Simulation summary

Task: estimate the BEEF-vdW, on RPBE's structures result for the (111) surface of Nb3Co2Si [Fd-3m] (slab: large).
Answer: adsorption energy of H by BEEF-vdW -1.14 eV

Task: estimate the r2SCAN meta-GGA result for U2Mo [Fmmm].
Answer: largest atomic moment 0.10 μB, magnetisation 0.00 T, size of the spin polarisation at Fermi level 0.00 % and lead of parallel spins over the best other order -9 meV per magnetic atom